Relaxed structures from a DFT study of C on P's site next to a vacancy of P in InP (F-43m)

They can include metastable forms and reference structures, such as a clean host or a free molecule. Learned potentials proposed many of the starting structures, and made any amorphous part.

A periodic cell (CIn128P126, charge +2), relaxed in HSE06:
255
Lattice="-11.8044 11.8044 11.8044 11.8044 -11.8044 11.8044 11.8044 11.8044 -11.8044" pbc="T T T"
In 11.833 8.868 -8.839
In 8.896 11.85 -8.839
P 13.286 7.375 -7.37
P 10.33 10.328 -7.373
In 11.816 5.898 -5.895
In 8.894 8.857 -5.855
In 8.843 14.747 -5.895
In 5.852 5.902 -5.84
P 7.372 4.428 -4.423
P 13.279 4.416 -4.414
P 10.344 7.363 -4.405
P 7.366 10.32 -4.427
P 10.326 13.28 -4.42
P 7.371 16.227 -4.424
In 17.712 2.967 -2.953
In 14.754 5.905 -2.95
In 5.866 8.848 -2.966
In 2.957 17.703 -2.956
In 11.797 2.943 -2.941
In 5.901 2.951 -2.937
In 8.845 5.9 -2.937
In 11.812 8.859 -2.936
In 8.847 11.804 -2.947
In 5.897 14.752 -2.948
P 7.378 1.472 -1.47
P 13.271 1.453 -1.452
P 19.185 1.479 -1.478
P 4.424 4.427 -1.471
P 10.326 4.422 -1.469
P 16.231 4.429 -1.476
P 7.358 7.383 -1.487
P 13.281 7.375 -1.469
P 4.418 10.324 -1.475
P 10.325 10.332 -1.474
P 7.372 13.276 -1.476
P 4.425 16.229 -1.476
P 1.483 19.184 -1.48
In 0.015 0.012 -0.01
In 5.904 -0.004 0.006
In 11.771 -0.005 0.038
In 17.693 0.058 0.013
In 8.85 2.948 0.005
In 2.951 2.95 0.002
In 14.741 2.969 -0.008
In 0 5.908 -0.001
In 5.901 5.901 0.002
In 11.799 5.904 0.003
In 2.945 8.844 -0.001
In 8.842 8.854 -0.007
In 14.755 8.852 0.005
In 0.009 11.794 -0.004
In 5.896 11.8 -0.002
In 11.801 11.805 0.005
In 2.954 14.739 -0.013
In 8.839 14.756 0.001
In 0.029 17.693 -0.013
In 5.9 17.706 0.001
P 1.48 -1.467 1.47
P 7.377 -1.48 1.484
P -1.463 1.491 1.462
P 4.427 1.474 1.475
P 10.32 1.476 1.498
P 16.224 1.503 1.482
P 1.476 4.43 1.474
P 7.378 4.425 1.477
P 13.274 4.429 1.48
P 4.427 7.378 1.476
P 10.321 7.381 1.47
P 1.477 10.324 1.479
P 7.376 10.332 1.474
P 13.275 10.328 1.476
P -1.461 13.265 1.492
P 4.427 13.278 1.475
P 10.323 13.284 1.472
P 1.485 16.22 1.472
P 7.373 16.231 1.478
P -1.435 19.181 1.477
P 13.232 -1.525 1.582
In 14.768 0.021 2.938
In 5.915 2.934 2.948
In 2.954 5.901 2.946
In 8.858 5.899 2.945
In 14.758 5.905 2.948
In -0.01 8.857 2.947
In 5.902 8.854 2.944
In 11.798 8.85 2.949
In 2.95 11.806 2.945
In -2.895 17.725 2.947
In 2.956 17.706 2.948
In 2.957 0.002 2.952
In 8.881 -0.047 2.966
In 11.812 2.948 2.96
In 0.007 2.962 2.954
In 17.714 2.969 2.965
In -2.952 5.905 2.952
In 8.848 11.807 2.952
In 0.011 14.757 2.954
In 5.9 14.754 2.951
In 18.018 -2.616 3.297
P 7.381 -4.426 4.433
P 4.423 -1.48 4.425
P 10.376 -1.53 4.419
P 1.472 1.474 4.425
P 7.394 1.454 4.422
P 13.276 1.457 4.431
P 19.159 1.453 4.435
P -1.488 4.416 4.427
P 4.43 4.416 4.418
P 10.329 4.425 4.427
P 16.227 4.429 4.432
P 1.468 7.375 4.42
P 7.382 7.379 4.419
P 13.284 7.382 4.422
P -1.486 10.334 4.427
P 4.432 10.337 4.422
P 10.331 10.336 4.423
P 1.477 13.278 4.43
P 7.394 13.3 4.429
P -1.473 16.228 4.434
P 4.428 16.234 4.426
C 13.212 -4.428 4.495
P 16.124 -1.525 4.474
P -4.406 19.139 4.466
In 11.894 -5.72 5.812
In 14.533 -3.183 5.776
In 5.903 -5.897 5.902
In 2.955 -2.947 5.912
In 8.855 -2.941 5.907
In 0.005 0.006 5.913
In 5.906 -0.011 5.893
In 11.796 -0.029 5.91
In 17.669 -0.005 5.935
In 8.86 2.936 5.893
In 14.746 2.948 5.895
In 2.948 2.953 5.891
In -5.905 5.904 5.907
In -0.008 5.898 5.891
In 5.915 5.888 5.873
In 11.817 5.897 5.889
In -2.966 8.859 5.894
In 2.937 8.868 5.873
In 8.855 8.858 5.887
In -5.907 11.805 5.905
In -0.011 11.811 5.897
In 5.913 11.817 5.887
In -2.96 14.757 5.908
In 2.948 14.766 5.895
P 13.256 -7.325 7.338
P 13.287 -1.53 7.33
P 4.425 7.377 7.337
P 7.382 -7.371 7.375
P 4.425 -4.427 7.382
P 10.339 -4.413 7.367
P 16.165 -4.41 7.356
P 1.475 -1.47 7.388
P 7.372 -1.473 7.382
P 4.41 1.461 7.363
P 10.331 1.469 7.376
P 16.208 1.476 7.387
P 1.468 4.423 7.375
P 7.379 4.422 7.373
P 13.28 4.425 7.377
P -7.372 7.381 7.385
P -1.497 7.363 7.363
P 10.348 7.393 7.358
P -4.428 10.332 7.381
P 1.471 10.328 7.376
P 7.383 10.337 7.372
P -7.374 13.284 7.384
P -1.482 13.28 7.38
P 4.44 13.295 7.365
In 11.807 -8.822 8.827
In 8.869 -5.898 8.838
In 8.857 -0.007 8.85
In 14.741 -0.047 8.826
In 5.908 2.905 8.809
In 11.813 2.936 8.846
In 2.955 5.92 8.798
In 8.906 5.888 8.8
In 5.889 8.846 8.79
In -0.048 8.857 8.813
In 2.937 11.85 8.811
In 8.858 11.814 8.848
In 14.745 -5.917 8.858
In 5.903 -2.955 8.855
In 11.799 -2.941 8.851
In 2.946 0.005 8.871
In -0.006 2.953 8.862
In -2.965 5.9 8.862
In -5.896 8.854 8.865
In 11.819 8.858 8.852
In -8.854 11.807 8.858
In -2.955 11.804 8.859
P 13.277 -10.309 10.312
P 10.331 -7.371 10.324
P 7.385 -4.429 10.321
P 13.273 -4.426 10.326
P 4.424 -1.478 10.331
P 10.325 -1.473 10.334
P 7.375 1.475 10.331
P 13.284 1.454 10.313
P -1.479 4.428 10.335
P 4.383 4.399 10.302
P 10.333 4.422 10.328
P 1.436 7.334 10.308
P -4.415 7.383 10.348
P 7.416 7.42 10.291
P -7.376 10.332 10.33
P -1.475 10.32 10.34
P 10.334 10.337 10.323
P 4.459 10.354 10.303
P 1.477 1.499 10.351
In 6.243 5.568 11.463
In 2.605 9.188 11.493
In 8.855 -8.838 11.799
In 5.907 -5.897 11.8
In 8.852 -2.955 11.804
In 5.905 -0.016 11.801
In 8.897 2.905 11.798
In -2.936 8.848 11.841
In 8.917 8.846 11.818
In -8.847 8.855 11.805
In 2.944 2.943 11.868
In -0.062 5.902 11.854
P 7.403 10.354 13.247
P 7.378 -7.376 13.28
P 4.429 -4.428 13.277
P 10.325 -4.428 13.281
P 7.376 -1.478 13.283
P 4.419 1.451 13.288
P 7.405 4.399 13.324
P 1.48 4.478 13.321
P -7.378 7.378 13.279
P -1.454 7.395 13.346
In 5.897 -2.953 14.756
In 2.93 -0.014 14.776
In 8.835 0.004 14.76
In 5.839 2.942 14.763
In -0.038 2.95 14.77
In -2.956 5.888 14.766
In -5.901 8.844 14.762
In 0.126 8.621 14.978
In 2.453 5.815 15.254
P 7.371 -4.429 16.23
P 4.426 -1.477 16.236
P 1.473 1.491 16.234
P 7.355 1.499 16.229
P 4.386 4.478 16.226
P -1.436 4.479 16.255
In 2.953 -2.954 17.712
In -0.001 0.005 17.707
In -2.925 2.982 17.704
In 2.937 2.951 17.744
P 1.479 -1.469 19.18
P -1.474 1.484 19.18

A periodic cell (CIn128P126), relaxed in HSE06:
255
Lattice="-11.8044 11.8044 11.8044 11.8044 -11.8044 11.8044 11.8044 11.8044 -11.8044" pbc="T T T"
P 13.288 7.38 -7.373
P 10.329 10.319 -7.382
In 11.814 5.902 -5.893
In 8.82 8.836 -5.946
In 11.801 11.799 -5.902
In 8.832 14.722 -5.91
P 7.36 10.303 -4.452
P 13.282 4.417 -4.413
P 10.315 7.381 -4.445
P 10.328 13.276 -4.424
P 7.372 16.214 -4.433
In 8.85 5.904 -2.956
In 5.861 8.835 -2.991
In 11.795 8.856 -2.961
In 8.837 11.788 -2.973
In 5.888 14.706 -2.994
In 11.802 2.938 -2.939
In 5.905 2.958 -2.948
In 17.715 2.956 -2.948
In 14.757 5.901 -2.945
P 13.273 1.449 -1.451
P 7.378 1.474 -1.473
P 4.426 4.432 -1.477
P 10.326 4.423 -1.475
P 16.232 4.421 -1.47
P 7.362 7.383 -1.495
P 13.273 7.379 -1.479
P 4.419 10.318 -1.487
P 10.328 10.338 -1.482
P 7.371 13.266 -1.49
P 4.434 16.204 -1.5
P 1.485 19.176 -1.479
In 0.016 0.016 -0.006
In 5.904 -0.001 0.006
In 11.797 -0.036 0.034
In 17.736 0.008 0.023
In 8.859 2.941 0.005
In 14.756 2.944 0.006
In 2.955 2.955 -0.001
In 0.004 5.907 -0.004
In 5.906 5.904 -0.003
In 11.803 5.899 0
In 2.942 8.849 -0.006
In 8.847 8.854 -0.014
In 5.894 11.792 -0.011
In 2.951 14.738 -0.02
In 8.839 14.75 -0.009
In 0.004 17.71 0.005
In 5.896 17.694 -0.01
P 1.482 -1.471 1.474
P 7.376 -1.478 1.486
P 4.428 1.476 1.478
P 10.332 1.46 1.491
P 16.228 1.461 1.478
P 22.123 1.458 1.479
P 1.469 4.421 1.478
P 7.382 4.422 1.476
P 13.278 4.42 1.478
P 19.184 4.419 1.478
P -1.478 7.376 1.476
P 4.424 7.376 1.475
P 10.324 7.378 1.469
P 1.467 10.332 1.472
P 7.377 10.328 1.472
P 4.426 13.272 1.47
P 1.485 16.222 1.466
P 7.371 16.226 1.473
P -1.477 19.18 1.475
P 13.251 -1.553 1.561
In 20.636 -0.035 2.945
In 5.905 8.847 2.949
In -0.006 8.856 2.949
In 11.803 8.851 2.947
In 2.952 11.797 2.947
In 5.899 14.749 2.949
In 0.009 14.751 2.947
In 2.953 17.703 2.949
In 0.004 20.652 2.944
In 5.899 -2.95 2.967
In 14.794 -0.056 2.956
In 2.955 0.001 2.959
In 8.882 -0.042 2.972
In -0.007 2.94 2.953
In 5.914 2.94 2.956
In 11.82 2.931 2.963
In 17.707 2.939 2.952
In -2.948 5.896 2.954
In 2.952 5.895 2.951
In 8.861 5.894 2.952
In 14.757 5.898 2.951
In 8.851 11.804 2.951
In -2.936 17.689 2.973
P 16.215 -1.705 4.281
P 7.379 -4.423 4.435
P 4.433 -1.456 4.45
P 10.379 -1.532 4.416
P 13.294 1.432 4.417
P 19.153 1.428 4.42
P 1.478 1.477 4.436
P 7.394 1.461 4.432
P -1.484 4.41 4.435
P 4.432 4.42 4.428
P 10.333 4.414 4.431
P 16.228 4.416 4.425
P 1.471 7.374 4.426
P 7.384 7.374 4.426
P 13.278 7.374 4.428
P -1.486 10.337 4.422
P 4.433 10.328 4.427
P 10.331 10.329 4.425
P 1.48 13.273 4.427
P 7.394 13.296 4.43
P -1.454 16.221 4.437
P 4.429 16.23 4.428
C 13.227 -4.427 4.473
In 14.576 -3.151 5.703
In 11.923 -5.714 5.785
In 17.653 -0.147 5.796
In 5.902 -5.897 5.905
In 17.693 -5.884 5.91
In 2.953 -2.941 5.912
In 8.857 -2.935 5.91
In 5.898 0.035 5.939
In 11.802 -0.029 5.909
In 8.849 2.949 5.916
In 14.755 2.921 5.891
In 2.956 2.954 5.916
In 0.003 5.892 5.906
In 5.906 5.9 5.901
In 11.803 5.895 5.909
In 17.704 5.894 5.899
In 2.953 8.849 5.897
In 8.862 8.849 5.902
In -2.956 8.855 5.898
In -0.005 11.804 5.899
In 5.915 11.808 5.896
In -2.951 14.759 5.902
In 2.95 14.758 5.9
P 13.258 -7.324 7.334
P 16.171 -4.416 7.324
P 13.303 -1.541 7.308
P 16.238 1.4 7.312
P 7.381 -7.374 7.377
P 4.425 -4.425 7.385
P 10.35 -4.418 7.354
P 1.481 -1.459 7.392
P 7.373 -1.464 7.389
P 4.44 1.535 7.438
P 10.332 1.47 7.377
P 1.488 4.435 7.399
P 7.373 4.436 7.396
P 13.285 4.41 7.371
P -7.372 7.374 7.379
P -1.484 7.366 7.376
P 4.428 7.377 7.378
P 10.323 7.372 7.391
P -4.429 10.332 7.376
P 1.473 10.322 7.378
P 7.388 10.333 7.375
P -7.374 13.285 7.379
P -1.478 13.275 7.381
P 4.436 13.284 7.374
P -4.431 16.236 7.37
In 11.812 -8.819 8.823
In 8.876 -5.897 8.833
In 14.757 -5.905 8.836
In 11.807 -2.936 8.836
In 14.747 -0.048 8.801
In 14.759 5.889 8.847
In 5.936 8.829 8.839
In 11.819 8.849 8.845
In -0.02 8.852 8.843
In 2.942 11.824 8.833
In 8.869 11.81 8.848
In 5.903 -2.948 8.859
In 2.954 0.029 8.873
In 8.845 0.017 8.863
In 11.804 2.945 8.855
In 0.003 2.951 8.859
In -2.964 5.891 8.856
In 2.99 5.889 8.878
In 8.838 5.906 8.884
In -5.896 8.851 8.859
In -8.853 11.808 8.854
In -2.953 11.801 8.858
In 5.889 3.049 8.952
P 13.282 -10.306 10.312
P 10.332 -7.375 10.326
P 7.389 -4.43 10.32
P 13.276 -4.426 10.318
P 4.425 -1.468 10.334
P 10.327 -1.468 10.326
P 13.289 1.449 10.301
P 7.368 1.499 10.346
P -1.476 4.427 10.334
P 10.331 4.429 10.335
P 1.458 7.343 10.334
P -4.417 7.377 10.343
P -7.375 10.331 10.329
P -1.48 10.316 10.34
P 4.467 10.348 10.303
P 10.359 10.343 10.314
P 7.386 13.278 10.326
P 1.497 1.523 10.363
P 7.365 7.389 10.371
P 4.481 4.598 10.496
In 2.777 9.052 11.618
In 8.863 -8.854 11.803
In 5.912 -5.904 11.802
In 2.948 -2.95 11.802
In 8.856 -2.949 11.801
In 0.007 0.013 11.801
In 5.898 0.009 11.812
In 11.795 0.013 11.8
In 2.984 3.019 11.838
In 8.82 2.997 11.817
In -2.938 8.843 11.842
In -8.85 8.852 11.804
In 8.883 8.875 11.779
In -0.047 5.904 11.852
In 5.814 6.251 12.115
P 4.427 -4.429 13.276
P 1.474 -1.472 13.278
P 7.378 -1.471 13.279
P -1.481 1.48 13.275
P 4.42 1.486 13.288
P 10.312 1.499 13.274
P 1.478 4.48 13.327
P 7.337 4.497 13.285
P -7.374 7.376 13.28
P -1.456 7.392 13.343
P 7.361 10.278 13.268
In 5.815 8.566 14.448
In 5.879 2.994 14.739
In 5.902 -2.951 14.751
In 2.943 0.007 14.759
In 8.841 0.021 14.753
In -0.031 2.959 14.768
In -2.956 5.889 14.762
In 0.143 8.626 14.963
In 2.523 5.868 15.193
P 7.376 -4.431 16.229
P 4.427 -1.473 16.226
P 1.473 1.489 16.23
P 7.357 1.506 16.222
P 4.386 4.472 16.227
P 7.337 7.362 16.176
P -1.437 4.482 16.254
In 2.957 -2.954 17.704
In 0.003 0.004 17.703
In 5.901 0.008 17.699
In -2.923 2.983 17.701
In 2.941 2.959 17.732
P 1.484 -1.473 19.175
P -1.469 1.486 19.175

A periodic cell (CIn128P126, charge +2), relaxed in DD-r2SCAN (10.3% exact exchange):
255
Lattice="-11.784 11.784 11.784 11.784 -11.784 11.784 11.784 11.784 -11.784" pbc="T T T"
In 11.813 8.853 -8.824
In 8.878 11.828 -8.824
P 13.263 7.362 -7.357
P 10.311 10.31 -7.36
In 11.795 5.887 -5.884
In 8.826 14.721 -5.885
In 5.843 5.891 -5.829
In 8.876 8.842 -5.846
P 7.359 4.42 -4.415
P 13.255 4.408 -4.406
P 10.324 7.351 -4.398
P 16.201 7.364 -4.415
P 7.353 10.302 -4.419
P 10.307 13.256 -4.413
P 7.357 16.198 -4.416
In 5.855 8.833 -2.96
In 2.952 17.673 -2.95
In 5.89 2.946 -2.932
In 11.776 2.937 -2.935
In 17.681 2.962 -2.948
In 8.829 5.89 -2.931
In 14.728 5.895 -2.945
In 11.791 8.844 -2.931
In 8.831 11.783 -2.942
In 5.886 14.726 -2.943
P 7.365 1.469 -1.467
P 19.151 1.477 -1.476
P 4.416 4.419 -1.468
P 10.308 4.414 -1.466
P 16.202 4.421 -1.473
P 7.345 7.37 -1.484
P 13.257 7.363 -1.467
P 4.41 10.307 -1.472
P 10.307 10.314 -1.471
P 7.358 13.253 -1.474
P 4.417 16.201 -1.473
P 1.48 19.151 -1.477
P 13.248 1.45 -1.449
In 0.014 0.013 -0.011
In 5.893 -0.004 0.007
In 11.752 -0.006 0.038
In 17.663 0.059 0.013
In 2.945 2.945 0.002
In 8.834 2.942 0.005
In 14.715 2.964 -0.007
In -0.001 5.898 0
In 5.89 5.891 0.002
In 11.778 5.895 0.003
In 2.939 8.829 -0.001
In 8.825 8.839 -0.006
In 14.728 8.836 0.006
In 0.008 11.774 -0.004
In 5.885 11.78 -0.002
In 11.78 11.785 0.005
In 2.949 14.713 -0.012
In 8.823 14.73 0.001
In 0.028 17.663 -0.012
In 5.889 17.675 0.001
P 1.477 -1.464 1.467
P 7.363 -1.477 1.482
P 4.419 1.471 1.472
P 10.302 1.472 1.496
P 16.195 1.5 1.48
P 1.472 4.422 1.472
P 7.365 4.417 1.474
P 13.251 4.422 1.478
P 4.419 7.365 1.474
P 10.303 7.368 1.467
P 1.473 10.307 1.476
P 7.363 10.315 1.472
P 13.251 10.31 1.474
P -1.46 13.243 1.489
P 4.419 13.255 1.472
P 1.482 16.193 1.47
P 7.359 16.203 1.475
P -1.433 19.148 1.475
P 13.211 -1.524 1.58
In 2.951 0.002 2.947
In 14.741 0.022 2.935
In 5.904 2.929 2.943
In 0.005 2.956 2.949
In -2.948 5.895 2.947
In 2.948 5.891 2.941
In 8.842 5.889 2.94
In 14.732 5.895 2.943
In -0.011 8.842 2.942
In 5.891 8.84 2.94
In 11.777 8.835 2.944
In 2.944 11.786 2.94
In 8.833 11.788 2.947
In 0.01 14.732 2.95
In 5.889 14.729 2.946
In -2.891 17.694 2.943
In 2.95 17.675 2.944
In 8.864 -0.046 2.961
In 11.79 2.944 2.955
In 17.683 2.964 2.96
In 17.979 -2.62 3.284
P 7.367 -4.418 4.426
P 4.415 -1.477 4.418
P 10.356 -1.526 4.412
P 19.124 1.45 4.427
P 1.468 1.471 4.417
P 7.38 1.452 4.415
P 13.251 1.455 4.424
P -1.487 4.408 4.42
P 4.422 4.409 4.41
P 10.31 4.418 4.42
P 16.198 4.422 4.425
P 1.464 7.362 4.412
P 7.369 7.367 4.411
P 13.26 7.369 4.415
P -1.484 10.317 4.42
P 4.424 10.32 4.414
P 10.313 10.318 4.416
P 1.474 13.255 4.423
P 7.381 13.277 4.422
P -1.471 16.2 4.427
P 4.42 16.206 4.419
C 13.189 -4.417 4.487
P 16.095 -1.524 4.464
P -4.401 19.105 4.456
In 11.874 -5.713 5.801
In 14.508 -3.174 5.768
In 5.892 -5.886 5.892
In 2.949 -2.942 5.902
In 8.838 -2.935 5.898
In 0.004 0.006 5.902
In 5.895 -0.01 5.883
In 11.774 -0.028 5.901
In 17.638 -0.006 5.924
In 2.942 2.948 5.881
In 8.844 2.932 5.884
In 14.72 2.944 5.885
In -5.896 5.895 5.897
In -0.009 5.887 5.88
In 5.904 5.879 5.863
In 11.796 5.887 5.88
In -2.962 8.844 5.885
In 8.839 8.843 5.877
In 2.932 8.853 5.863
In -5.897 11.785 5.896
In -0.011 11.79 5.887
In 5.902 11.797 5.877
In -2.955 14.732 5.898
In 2.943 14.74 5.886
P 13.233 -7.313 7.326
P 16.137 -4.402 7.344
P 13.263 -1.526 7.319
P 4.416 7.364 7.325
P 10.329 7.381 7.347
P 7.369 -7.359 7.362
P 10.322 -4.406 7.353
P 1.472 -1.467 7.375
P 7.358 -1.471 7.369
P 4.402 1.459 7.351
P 10.312 1.467 7.364
P 16.18 1.472 7.373
P 1.465 4.416 7.362
P 7.364 4.415 7.361
P 13.256 4.418 7.365
P -7.36 7.368 7.373
P -1.495 7.351 7.351
P -4.421 10.314 7.369
P 1.468 10.31 7.364
P 7.37 10.319 7.359
P -7.362 13.262 7.37
P -1.48 13.256 7.369
P 4.432 13.271 7.354
In 11.786 -8.807 8.812
In 8.854 -5.887 8.822
In 14.719 -5.906 8.843
In 5.892 -2.95 8.84
In 11.778 -2.935 8.837
In 8.84 -0.006 8.835
In 14.715 -0.046 8.811
In -0.007 2.948 8.846
In 5.897 2.902 8.796
In 11.792 2.932 8.832
In -2.962 5.89 8.846
In 2.948 5.91 8.782
In 8.889 5.878 8.787
In -5.886 8.839 8.85
In -0.047 8.842 8.799
In 5.878 8.831 8.774
In 11.798 8.843 8.836
In -8.84 11.788 8.843
In -2.95 11.783 8.844
In 2.931 11.828 8.797
In 8.843 11.794 8.833
In 2.94 0.005 8.856
P 13.254 -10.291 10.294
P 10.313 -7.359 10.307
P 7.373 -4.421 10.303
P 13.25 -4.418 10.308
P 4.415 -1.475 10.313
P 10.306 -1.471 10.317
P 1.474 1.496 10.333
P 7.361 1.473 10.314
P 13.261 1.452 10.295
P -1.478 4.42 10.316
P 4.374 4.394 10.286
P 10.314 4.415 10.311
P 1.435 7.321 10.293
P -4.408 7.37 10.33
P 7.4 7.408 10.276
P -7.364 10.315 10.312
P -1.474 10.302 10.323
P 4.451 10.333 10.288
P 10.316 10.319 10.306
In 6.224 5.566 11.452
In 2.607 9.164 11.481
In 8.839 -8.822 11.779
In 5.896 -5.887 11.779
In 8.836 -2.95 11.784
In 5.894 -0.016 11.781
In 2.937 2.937 11.847
In 8.879 2.902 11.779
In -0.063 5.891 11.833
In -8.832 8.84 11.784
In -2.932 8.833 11.821
In 8.901 8.831 11.797
P 10.321 -10.297 13.244
P 7.388 10.333 13.224
P 7.364 -7.363 13.257
P 4.421 -4.42 13.254
P 10.306 -4.42 13.258
P 7.362 -1.475 13.26
P 4.411 1.449 13.265
P -1.479 1.478 13.253
P 7.389 4.394 13.302
P 1.48 4.473 13.296
P -7.366 7.365 13.257
P -1.453 7.382 13.322
In 5.886 -2.948 14.731
In 8.819 0.005 14.735
In -0.036 2.947 14.744
In 5.828 2.937 14.738
In -2.952 5.878 14.74
In -5.892 8.829 14.736
In 2.925 -0.014 14.75
In 0.123 8.61 14.951
In 2.455 5.814 15.22
P 7.358 -4.421 16.202
P 4.418 -1.474 16.208
P 1.47 1.489 16.205
P 7.342 1.496 16.202
P -1.434 4.471 16.226
P 4.379 4.473 16.196
In 2.948 -2.949 17.682
In -0.001 0.006 17.677
In 2.932 2.947 17.712
In -2.921 2.977 17.673
P 1.476 -1.466 19.147
P -1.472 1.481 19.147
